{"compound": "BiNY2", "space_group": "P4/nmm, No. 129", "system": "-1% (110) biaxial strain", "method": "PBEsol", "mean atomic volume [Å³/atom]": 22.3}